DFT results

PBEsol (partly with r²SCAN force constants) + T-matrix gives beryllium on the gallium site (Be_Ga) in GaAs (charge -1) (remark: not checked against measurements; the defect's scattering is probably a little low; a charged defect's resonance can depend on the cell's size) a frequency of the lowest phonon-scattering resonance, sharp or broad, determined from scattering phase shifts of 3.3 THz.
r²SCAN + T-matrix predicts that the N vacancy in InN (charge +3) (remark: not checked against measurements; the defect's scattering is probably a little low; a charged defect's resonance can depend on the cell's size; a lower structure may have been missed; this charge state may not be the stable one) has a frequency of the lowest phonon-scattering resonance, sharp or broad, determined from scattering phase shifts of 1.8 THz.